DFT results

* NbSe<sub>2</sub>I<sub>2</sub>, neutral niobium vacancy (V<sub>Nb</sub>) in a sheet, 30-atom host supercell: vdW-DF-cx (remark: doubtful) work function 5.07 eV
* Ti4MoIr5 (P4/mmm), (110) surface, 4.0 Å film: r2SCAN meta-GGA (remark: doubtful) density of states within about 0.2 eV of the Fermi level 0.832 states/eV per atom
* PtNi<sub>6</sub>Ge (#187), neutral interstitial nitrogen (N<sub>i</sub>), 24-atom host supercell: DFT (PBEsol) density of states within about 0.4 eV of the Fermi level 1.310 states/eV per atom, net spin moment of the cell 0.000 μB, largest spin moment on one atom 0.000 μB
* Sc6CuTe2 (P-62m): DFT (PBEsol) volume 21.1 Å³/atom
* MoMn<sub>2</sub>Al, slab cut parallel to the (110) plane, thickness ~8 Å, In replacing the outermost Al atoms: r2SCAN meta-GGA (remark: doubtful) density of states within about 0.2 eV of the Fermi level 0.936 states/eV per atom, spin polarisation near the Fermi level 20.92 %, largest spin moment on one atom 2.835 μB
* La<sub>5</sub>Ag<sub>3</sub> (#123): DFT (PBEsol) volume 27.9 Å³/atom
* Nb<sub>3</sub>Ru<sub>7</sub>Ir<sub>2</sub> (#115), neutral iridium vacancy (V<sub>Ir</sub>), 48-atom host supercell: r2SCAN meta-GGA (remark: doubtful: the average over energy may be far from the value at the Fermi level itself, and can even change the other way) density of states within about 0.4 eV of the Fermi level 0.957 states/eV per atom
* Sc<sub>4</sub>RhInGa<sub>2</sub>(11-20) surface (#166), t<sub>film</sub> = 4.7 Å: HSE06 hybrid DFT work function 3.44 eV